DFT results

Formula; Space group; Case; Theory; Remark; Result
Ti at the Σ5 (310)[001] symmetric tilt grain boundary in fcc Ir; -; one solute atom per 0.94 nm²; r2SCAN; only its sign was checked against measurements; "solute-induced change in the work of separation per solute atom in the Rice-Wang model, lowest-energy site on either fracture surface (negative = embrittling) -0.06 eV; Δ(2γ_int), solute at its most stable site on either fracture surface -0.01 J m-2"
one F atom replacing one O atom in amorphous In-Ga oxide (In:Ga atomic ratio 2:1); -; charge -1, as a fluoride ion, with two electrons trapped near it, with F bonded to Ga at 1.88 Å, In at 2.22 Å, In at 2.64 Å; r2SCAN; a learned potential made the glass; "highest harmonic vibrational frequency of the defect atoms (host fixed) 434 cm^-1; net Bader charge of that fluorine atom -0.80 e"
beta-Si3N4 (0001) with 6.0 OH and 6.0 NH groups per nm²; -; butanethiol adsorbed, slab cell with a surface area of 1.50 nm²; ωB97M-V//r2SCAN+rVV10; "not checked against measurements; the slab has a lower form"; adsorption energy for molecular (undissociated) adsorption, negative if favourable -0.65 eV
bare TiN(100); -; "C atom (in C9H17HfN2; bonded to 3 H and N; one of 4 alike) of the adsorbed product of the step HfCp(NMe2)3 → Hf(C5H5)(NMe2)2* + NMe2*, coverage 0.86 per nm²"; r2SCAN ΔSCF on r2SCAN+rVV10 geometries; "not checked against measurements; the program warned about the relaxation's electronic state; the product may have lower forms; the hole is probably overscreened in this small cell"; "ΔBE(C 1s) vs. C bonded to 3 H and N in HfCp(NMe2)3(g) (adsorbate-free surface work function added) -1.46 eV; final-state (screening) part of the C 1s shift (relative to C bonded to 3 H and N in gaseous HfCp(NMe2)3, after adding the adsorbate-free surface's work function) -1.94 eV"
amorphous SiN:H containing 20 at.% hydrogen (modeled as Si44N62H26); -; reaction Si-H + CH3OH → Si-OCH3 + H2 of one molecule with one Si-H bond, one site selected for low final-state energy, d(Si–H) = 1.49 Å, attacked Si with 1 H and 3 N neighbors, leaving H with 1 Si; r2SCAN on r2SCAN+rVV10 geometries; "not checked against measurements; the glass is a bond-switching model"; energy of the pre-reaction complex relative to the gas-phase molecule and the bare glass -0.34 eV
a Si dangling bond (backed by three C) near the interface of Al2O3 on 4H-SiC(0001); -; 0.8 Å into the 4H-SiC from interface 1, the Si face, (0001), of 4H-SiC against Al2O3, total charge 0, reaction: Si• + HF → Si-F + H; r2SCAN+rVV10; "one path at one site in one model; a route with other bond changes is lower; not checked against measurements"; TS energy referenced to the separated reactants, neutral dangling bond and gas-phase HF 0.26 eV
splitting of chemisorbed CH3CHCHC into adsorbed CH3CCHC and a hydrogen adatom on Al-terminated θ-CuAl2(001); -; -; harmonic transition-state theory on r2SCAN+rVV10//rev-vdW-DF2; "the same calculation in rev-vdW-DF2 missed its lab check on barriers; the surface itself rearranges"; log10 of the backward rate constant in site⁻¹ s⁻¹ at 300 °C and unit coverages 7.0
monoclinic HfO2; P21/c; Fe on Hf's site, net spin 5 μB at charge +1 and 4 μB at charge 0; r2SCAN; "the spin is unsure; one charge would lose its carrier to a band; such energies were too low in their lab check"; Eem^vert (e⁻ capture, initial q = +1) 3.69 eV
amorphous InGaZnO4 of low density (5.53 g/cm³); -; O atom (bonded to 2 Ga and 1 Zn at 1.89 to 1.97 Å), defect-free, quenched sample 7; LAK on r2SCAN geometries; "such values missed their lab check; a learned potential made the glass"; ¹⁷O quadrupolar coupling constant C_Q 4.76 MHz
clean ruthenium (0001) surface; -; inhibitor layer of phenylphosphonic acid (bound by PhPO3H2 → PC6H6O3* + ½ H2), A = 1.57 nm², θ = 0.6 molecules nm⁻²; r2SCAN+rVV10; -; "van der Waals surface coverage 0.30; largest opening diameter 7.9 Å; average layer height above the surface, taken at the molecules' uppermost atoms 4.6 Å"
reaction Ru(acac)(CO)2* → Ru(CO)2* + acac* on Al-terminated RuAl(100); -; acac: acetylacetonate; rev-vdW-DF2; "this method missed its lab check; an earlier saddle may be higher"; forward activation barrier from the adsorbed reactant 0.27 eV
Sc+Nb co-substituted HfO2 with the tetragonal P42/nmc structure (cation-site fractions: 6.25% Sc, 6.25% Nb); -; zero stress, one Hf28Sc2Nb2O64 special quasirandom structure (SQS); PBEsol; the same calculation in r2SCAN+rVV10 missed its lab check; ΔE relative to the polar Pca2_1 phase 64.5 meV per formula unit
Mo(CH2CHCH2)Cp(CO)2 adsorbed on Mo(110) precovered with 4.6 NH per nm²; -; lateral cell area: 1.75 nm²; rev-vdW-DF2; -; "shortest Mo(adsorbate)–Mo(surface) bond length 2.64 Å; nearest surface Mo distance from adsorbate C 2.08 Å; nearest surface Mo distance from adsorbate H 2.10 Å; nearest surface Mo distance from adsorbate O 2.13 Å; C-H bond length of the adsorbed species 1.15 Å; longest Mo-C bond length in the adsorbate 2.63 Å"
paratellurite (tellurium dioxide); -; point defect Zr_Te; DD-RSH-CAM; this charge state isn't settled; "distance between Zr and its nearest neighbor O in the -2 charge state 1.99 Å; Zr off-site displacement, q = -2 0.23 Å"
one Ir atom on free-standing monolayer 1H-MoS2 with one S vacancy in the upper face, at 4% biaxial tension; -; where it lands from below; r2SCAN+rVV10; -; "atoms-in-molecules (AIM) charge on Ir -0.39 e; local magnetic moment on the Ir atom from Hirshfeld partitioning 0.57 Bohr magnetons; net magnetic moment (spin) 1 Bohr magnetons; shortest iridium–molybdenum distance 2.50 Å"
H(ad) layer on Sc/Si-terminated ScSi(010) (cell edges c < a < b); -; lateral cell area: 1.16 nm²; RPBE//rev-vdW-DF2; not checked against measurements; "integral formation energy per adsorbate at 0.9 nm⁻², referred to gaseous H2 -0.31 eV; integral formation energy per adsorbate at 2.6 nm⁻², referred to gaseous H2 -0.29 eV; integral formation energy per adsorbate at 5.2 nm⁻², referred to gaseous H2 -0.14 eV; integral formation energy per adsorbate at 6.9 nm⁻², referred to gaseous H2 -0.07 eV; integral formation energy per adsorbate at 9.5 nm⁻², referred to gaseous H2 -0.02 eV; integral formation energy per adsorbate at 12.0 nm⁻², referred to gaseous H2 0.01 eV"
Au2Ga; Cmc2_1; relaxed using the r2SCAN functional, a the shortest axis and b the longest; PBEsol; -; "product of bulk resistivity and electron mean free path for current along a, with constant mean free path 22.8 ×10⁻¹⁶ Ω m²; ρλ along the b axis at constant λ 24.6 ×10⁻¹⁶ Ω m²; (ρ₀λ)_c, constant mean free path 27.1 ×10⁻¹⁶ Ω m²; ρλ product (constant mean free path, from the direction-averaged conductivity) 24.7 ×10⁻¹⁶ Ω m²"
α-cristobalite SiO2(101) terminated by 4.9 non-geminal single silanol groups per nm²; -; "reaction O-Hf(C5H5)(NMe2)2* + O3 → O-Hf(NMe2)2(C5H5O3)* (oxidant's insertion; following O-H* + HfCp(NMe2)3 → O-Hf(C5H5)(NMe2)2* + HNMe2; the grafted Hf is bonded to one O of the surface), lateral cell area of 1.63 nm²"; transition-state theory on r2SCAN+rVV10; "not checked against measurements; a lower path may exist; a spin crossing wasn't calculated; an electron probably moves on adsorption; its electronic state is in doubt; one determinant describes ozone poorly; the surface has already gained unpaired spins"; "log k (base 10, s⁻¹) referenced to the adsorbed state, T = 100 °C 5.2; log k (base 10, s⁻¹) referenced to the adsorbed state, T = 200 °C 6.5; log k (base 10, s⁻¹) referenced to the adsorbed state, T = 300 °C 7.4; log k (base 10, s⁻¹) referenced to the adsorbed state, T = 400 °C 8.0"
Pt; Fm-3m; H migration by the interstitial mechanism; r2SCAN+rVV10 on rescaled r2SCAN geometries; "the same calculation in r2SCAN missed its lab check on activation energies; run without spin, though r2SCAN would give the crystal moments"; "classical energy barrier to three-dimensional migration (no ZPE) 0.11 eV; Em for 3D diffusion (incl. r2SCAN ZPE) 0.09 eV"
R-type MoSe2 homobilayer with AbA AbA stacking; -; biaxial strain of -2%, stacking sequence read from the bottom up, capital letters denote anions; LDA; not checked against measurements; "ΔE_tot w.r.t. AbA BcB stacking 66.87 meV per unit cell; spacing of the atomic planes bounding the van der Waals gap 3.813 Å"
amorphous form of Ga2O3; -; "O atom (bonded to 3 Ga; to 4 Ga without the defect; 3.96 Å from the defect) at an O vacancy holding one H (charge -1; as H on metal; the missing O was bonded to 3 Ga; nearest metals Ga at 1.1 Å, Ga at 1.6 Å, Ga at 2.5 Å, Ga at 3.1 Å and Ga at 3.4 Å)"; r2SCAN; "not checked against measurements; a learned potential made the glass; metals trap two of the electrons, and in HSE06 such forms are almost never as stable as charge +1; without the cell's charged background, about 0.2 eV higher per unit of positive charge; with the core hole its sign may differ"; "O 1s BE shift (initial state only) vs. mean O BE of the defect-free film -0.58 eV; initial-state ΔBE(O 1s) vs. the same atom without the defect -0.15 eV"
GaAs; F-43m; Fe on Ga's site at the Ga core of the 90° Shockley partial, Burgers vector 1/6⟨112⟩, line along ⟨110⟩, glide plane (111), core structure: glide set, with the double-period reconstruction, one defect per 16.0 Å of line; r2SCAN; "this method missed its lab check in Si; includes the potential of a charged line, which depends on the cell"; "Eb to the dislocation (Eb > 0 attractive), EF − E_VBM = 0.21 eV 0.52 eV; Eb to the dislocation (Eb > 0 attractive), EF − E_VBM = 0.82 eV 0.09 eV"
lone gold adatom on monolayer WSe2; -; -; rev-vdW-DF2; the same calculation in r2SCAN+rVV10 missed its lab check on barriers; minimum activation energy for surface diffusion by hopping 0.048 eV
gas-phase reaction VOCl3 + NH3 → VOCl2(NH2) + HCl; -; -; ωB97M-V//PBE0-D3(BJ); not checked against measurements; "ΔrH(298 K) 21.5 kJ mol⁻¹; Gibbs free energy of reaction at 298 K and 1 bar 21 kJ mol⁻¹; Gibbs free energy of reaction at 500 K and 1 bar 20 kJ mol⁻¹; Gibbs free energy of reaction at 700 K and 1 bar 18 kJ mol⁻¹"
an N vacancy near the interface of Al2O3 on Al0.25Ga0.75N(0001); -; 6.1 Å into the Al0.25Ga0.75N from interface 2, the N face, (000-1), of Al0.25Ga0.75N against Al2O3, at a site bonded to 1 Al + 3 Ga; r2SCAN; "one site in one model; one charge is only metastable; the same calculation in HSE06 missed its lab check"; defect transition level (0/-1) above EV of Al0.25Ga0.75N 2.97 eV
CH4 on Si-terminated NiSi2(111); -; -; optB88-vdW//rev-vdW-DF2; the same calculation in rev-vdW-DF2 missed its lab check; surface binding energy of the adsorbate, Eb (negative if bound) -0.16 eV
electron-impact fragmentation of MgBr(NH2) gas into the cation Mg(NH2)⁺ and the atomic anion Br⁻; -; -; CCSD(T)//ωB97X-D3(BJ); not checked against measurements; thermodynamic threshold (T = 0 K) 8.05 eV
alpha-gallium nitride; -; point defect Pt_Ga, ground-state configuration in each charge state; r2SCAN; not checked against measurements; "trap level Et − Ev (0/+) 0.64 eV; ∂(ε(+1/0) − E_VBM)/∂P 2 meV/GPa; linear pressure coefficient of E_CBM − ε(+1/0) 33 meV/GPa"
Mg2Cu; Fddd; averaged over crystallographic orientations, no grain boundaries, Fuchs-Sondheimer p = 0, c > b > a; r2SCAN + a Boltzmann size-effect model; "not checked against measurements; its bulk resistivity comes from a calculation that missed its lab check"; "ρ_film (5 nm, 295 K) 19.2 μΩ cm; ρ_film (10 nm, 295 K) 13.3 μΩ cm; ρ_film (20 nm, 295 K) 9.96 μΩ cm; ρ_film (50 nm, 295 K) 7.79 μΩ cm"
amorphous phase of In-Ga-Zn-O with 5:1:6 cation stoichiometry; -; In atom (bonded to 6 O at 2.11 to 2.29 Å), sample 2, generated by quenching, no defect introduced; r2SCAN; "such values missed their lab check, which had only other elements; a learned potential made the glass"; "¹¹⁵In quadrupolar coupling constant C_Q -110 MHz; η (EFG) 0.16"
ordered Hf0.5Zr0.5O2; Pc; F_O-N_O pair, polar orthorhombic phase, Hf and Zr in alternate (001) planes, charge +2, at a 3-fold site of O, C1 symmetry, local vibrational mode: the only one; r2SCAN; "its lab check passed, but had no case like this; the structure may be metastable in r2SCAN; may lie within the host's longitudinal optical band"; ω_harm 798 cm^-1
c-Ge (Fd-3m) at a substitutional Si doping level of 3.4×10²⁰ cm⁻³ (atomic fraction 0.781%); -; periodically repeated neutral dopants, lattice constants fixed at the undoped r2SCAN values, no SOC, L-point conduction band edge; r2SCAN; not checked against measurements; "position of the Γ conduction-band minimum relative to Ec before doping -0.062 eV; change from undoped to doped in the band-edge-referenced energy of the conduction valley at k = 0 0.010 eV; undoped-host conduction valley offset from the CBM at 0.81 along Γ→X 0.346 eV; energy shift upon doping of the conduction valley at 0.81 of the Γ–X distance, measured from the band edge -0.006 eV"